First-principles data

Compound; Space group; Theory; Remark; Mixing energy relative to Sn₄GeC₃ and Zr₄GeC₃ in the P-43m structure [meV/atom]
Zr3SnGeC3; R3m; PET-MAD-S 1.6 (machine-learned potential); doubtful: the cell and its end members may not have kept one structure; 59.64